Simulation summary

Calculations on the isolated neutral Ne–Mg diatomic system (lowest-energy electronic solution found) with scalar-relativistic r2SCAN yield a HOMO eigenvalue at an interatomic distance of 0.35 Å of -5.96 eV, a HOMO eigenvalue at an interatomic distance of 0.4 Å of -5.84 eV, a HOMO eigenvalue at an interatomic distance of 0.45 Å of -5.68 eV, a HOMO eigenvalue at an interatomic distance of 0.5 Å of -5.27 eV, a HOMO eigenvalue at an interatomic distance of 0.6 Å of -4.65 eV and a HOMO eigenvalue at an interatomic distance of 0.7 Å of -4.00 eV.

With DFT-r2SCAN, we obtain for interstitial C (C_i) diffusion in Pt [Fm-3m] (at the top of the highest barrier on the 3D diffusion pathway, 4 Pt neighboring C) (remark: run without spin, though r2SCAN would give the crystal moments; rough, from a coarse k-mesh) a relaxation volume of 12.3 Å³.

Calculations on Ir(211) with adsorbed CF3C(O)CCOH with rev-vdW-DF2 (remark: this method missed its lab check on binding energies) yield a Gibbs free energy change on adsorption (harmonic) at 200 °C and 10 Pa of -2.79 eV, a Gibbs free energy change on adsorption (harmonic) at 300 °C and 10 Pa of -2.46 eV and a Gibbs free energy change on adsorption (harmonic) at 400 °C and 10 Pa of -2.14 eV.

Calculations on an O atom (bonded to 2 In and 1 Zn; 2.99 Å from the defect) at interstitial H (charge -1; as H on metal; nearest metals In at 1.8 Å, In at 1.9 Å, Ga at 3.1 Å, Ga at 3.3 Å and In at 3.3 Å) in amorphous multicomponent oxide with In, Ga and Zn cations in a mole ratio of 10:1:1 with LAK on r2SCAN geometries (remark: such values missed their lab check; a learned potential made the glass; usually not the lowest form at this charge; includes a lasting rearrangement of the glass) yield an electric quadrupole coupling constant C_Q of the O-17 nucleus of 4.92 MHz.

Calculations on MnP-type NiSi ((011) single crystal, transport along [100], fully diffuse surface scattering (p = 0)) with r2SCAN + a Boltzmann size-effect model (remark: not checked against measurements; its bulk resistivity comes from a calculation that missed its lab check) yield a film resistivity ρ at t = 5 nm, T = 295 K of 15.9 μΩ·cm, a film resistivity ρ at t = 10 nm, T = 295 K of 12.6 μΩ·cm and a film resistivity ρ at t = 20 nm, T = 295 K of 10.7 μΩ·cm.

Calculations on the reaction [C2H5O]* + HfCl4 → Cl* + [C2H5O]HfCl3 at a full inhibitor layer of ethanol (bound by EtOH + OH* → C2H5O* + H2O; 5.6 per nm²) on Cu2O(100) slab with 5.6 bridge-bonded OH per nm² (native Cu oxide model) (10 Pa gas pressure, 1.43 nm² cell) with transition-state theory on HSE06-D3(BJ)//r2SCAN+rVV10 (remark: not checked against measurements; a higher saddle may lie on the way; an unconfirmed saddle; other bonds change too; the separated products may be too high; with estimated vibrations) yield a log10(net TOF / s⁻¹) at 150 °C, without competing reactions of -4.8, a log10(net TOF / s⁻¹) at 250 °C, without competing reactions of -3.9 and a log10(net TOF / s⁻¹) at 350 °C, without competing reactions of -3.3.

With r2SCAN ΔSCF on r2SCAN+rVV10 geometries, we obtain for an N atom (in NH; bonded to H, and to 3 Mo of the surface) of the adsorbed product of the step NH2* → NH* + H* (earlier: NH2 is adsorbed alone) on pristine Mo(110) (adsorbed at a surface density of 0.89 × 10¹⁴ per cm²) (remark: not checked against measurements; the product may have lower forms) a work-function-corrected N 1s binding energy shift vs. N with 3 bonded H neighbours in NH3 vapour (Φ of the adsorbate-free surface added) of -3.63 eV, an initial-state N 1s CLS vs N bonded to 3 H in NH3(g), after adding Φ of the adsorbate-free surface of 1.53 eV and a core-hole screening part of ΔE_B(N 1s) relative to N coordinated by 3 H in NH3(g), with the adsorbate-free work function Φ added of -5.16 eV.

Calculations on Re_i in Si (total magnetization (μB): 1 for q = 0, 2 for q = -1) with DFT-HSE06 (remark: the spin is unsure; such values missed their lab check) yield an E(q = 0, R_eq of q = -1) − E(q = 0, R_eq of q = 0) of 0.02 eV, a S_HR in charge state 0, from the geometry of charge state -1 of 0.77, an accepting-mode phonon energy ħΩ for charge state 0, along the 0/-1 configuration coordinate of 30 meV, an E(q = -1, R_eq of q = 0) − E(q = -1, R_eq of q = -1) of 0.02 eV, a S_HR in charge state -1, from the geometry of charge state 0 of 0.75 and an accepting-mode phonon energy ħΩ for charge state -1, along the 0/-1 configuration coordinate of 30 meV.

Calculations on H2O* + F* → HF* + OH* on W(110) with rev-vdW-DF2 (remark: not checked against measurements) yield a reaction energy with each species adsorbed separately of 0.30 eV.

Calculations on the V_Ga–V_P center in GaP (lowest-energy configuration for each charge state) with DD-r2SCAN (remark: not checked against measurements) yield a relaxation volume in charge state 0 of 1.2 Å³, a dE_f/dε for biaxial strain in the (001) plane, tension positive, q = 0 of -8 meV/%, a strain sensitivity of the defect formation energy under [110] uniaxial tensile stress, signed minimum over orientations (q = 0) of -21 meV/% and a strain sensitivity of the defect formation energy under [110] uniaxial tensile stress, signed maximum over orientations (q = 0) of 14 meV/%.

With transition-state theory on rev-vdW-DF2//r2SCAN+rVV10 (no better than guessing on published processes), we obtain for the initial uptake of tricarbonyl(trimethylenemethane)ruthenium after the inhibitor acetic acid (100 Pa; a layer with a one-molecule gap in each cell wherever it stays) on bare TiN(100) versus amorphous Si3N4 with 4.3 NH2 and 4.3 NH per nm² (precursor at 10 Pa) (remark: this method missed its lab check on sticking probabilities; first steps on ideal surfaces, not a film's selectivity; one patch of a glass that a learned potential made; the limits are for a further step that takes 1 s or no time; the slab has a lower form; this approach missed its lab check on selectivity; uptake on Si3N4 may be too low; uptake on TiN(100) is rough) a lower limit of log10 of the uptake rate on TiN(100) over that on Si3N4 at 150 °C of -2.8, a lower limit of log10 of the uptake rate on TiN(100) over that on Si3N4 at 250 °C of -2.9, a lower limit of log10 of the uptake rate on TiN(100) over that on Si3N4 at 350 °C of -2.4, an upper limit of log10 of the uptake rate on TiN(100) over that on Si3N4 at 150 °C of 12.3, an upper limit of log10 of the uptake rate on TiN(100) over that on Si3N4 at 250 °C of 9.9 and an upper limit of log10 of the uptake rate on TiN(100) over that on Si3N4 at 350 °C of 8.4.

Calculations on the fragmentation of gas-phase C2F5COF⁺ to FCO⁺ and neutral C2F5 (parent molecule: pentafluoropropionyl fluoride) with ωB97M-V//ωB97X-D3(BJ) (remark: not checked against measurements) yield a D(0 K) of 1.03 eV.